r2SCAN+rVV10 predicts that SnInNi₃Se₂ in R3̄m has a width of the hyperbolic range of photon energy of 0.00 eV, a chroma C* of 2, a lightness L* of 74, a redness a* of 2, a yellowness b* of 1 and a least plasma energy over polarisations of 2.63 eV.
r2SCAN meta-GGA gives Mg3SbN in Pm-3m a volume of 16 Å³/atom.
r2SCAN meta-GGA gives Co₂FeB in Pnma a ratio of the second-greatest to the greatest of the three principal plasma energies of 0.99, a share of sunlight that a flat surface absorbs of 38 %, a transmittance of daylight through a film 10 nm thick of 18 %, a plasmonic quality −ε1/ε2 at 633 nm of 0.11, a reflectance at 633 nm of 61 % and a contrast of the reflectance between polarisations at 633 nm of 1 points.
r2SCAN+U gives Mg₃Na₅Sb₂O₁₀ in P1 a static dielectric constant of 11.